First-principles data

crystal; case; functional; remark; isotropic ¹¹⁵In hyperfine coupling [MHz]; principal ¹¹⁵In hyperfine value (smallest in size) [MHz]; principal ¹¹⁵In hyperfine value (middle in size) [MHz]; principal ¹¹⁵In hyperfine value (largest in size) [MHz]
amorphous 2:1:1 indium-gallium-zinc oxide; "In atom (neighbours O at 2.04, 2.12, 2.18, 2.27 and 2.27 Å; nearest metal Ga at 3.03 Å; 2.42 Å from the defect) at an O vacancy (charge +1; the missing O was bonded to 2 In and 1 Ga; nearest metals Ga at 1.8 Å, In at 2.1 Å, In at 2.4 Å, In at 2.8 Å and Ga at 3.4 Å)"; DFT (r2SCAN); "not checked against measurements; a learned potential made the glass; this method's Ga and In couplings were 30 to 70% too small in two measured radicals; the isotropic part lacks core polarization; this form is never the stable one in HSE06"; 88.1; 83.9; 84.9; 95.4
am-InGaZnO4; "In atom (neighbours O at 2.01, 2.13, 2.25, 2.49 and 2.58 Å; nearest metal Ga at 3.13 Å; 2.06 Å from the defect) with the most spin in its sphere at an O vacancy (charge +1; the missing O was bonded to 3 In and 1 Zn; nearest metals In at 2.1 Å, In at 2.3 Å, In at 2.4 Å, Zn at 2.4 Å and Zn at 3.0 Å)"; LAK on r2SCAN geometries; "not checked against measurements; a learned potential made the glass; it may ionize in a larger cell; the isotropic part lacks core polarization; this form is never the stable one in HSE06"; 3215; 3149; 3155; 3341